amorphous indium-gallium oxide (1:1 In:Ga), In atom (bonded to 5 O at 2.07 to 2.18 Å), defect-free quenched configuration #8 by r²SCAN with semicore states (remark: such values missed their lab check, which had only other elements; a learned potential made the glass) → ¹¹⁵In nuclear quadrupole coupling constant (C_Q) 163 MHz
β-Ga₂O₃ in #12, Zr_Ga–v_Ga pair, Ga site of CN 4 (mean Ga–O 1.84 Å) plus Ga site of CN 6 (mean Ga–O 2.00 Å), net spin 1 μB at charge -1, 0 μB at charge -2, metastable at charges -1 and -2 by DFT-HSE06 (remark: one charge is never the lowest (negative U); such values missed their lab check) → relaxation energy in charge state -1, from the equilibrium geometry of charge state -2 1.22 eV, Huang–Rhys factor in charge state -1, starting from the geometry of charge state -2 29, accepting-mode phonon energy ħΩ for charge state -1, along the -1/-2 configuration coordinate 36 meV, relaxation energy in charge state -2, from the equilibrium geometry of charge state -1 1.30 eV, Huang–Rhys factor in charge state -2, starting from the geometry of charge state -1 29, accepting-mode phonon energy ħΩ for charge state -2, along the -1/-2 configuration coordinate 40 meV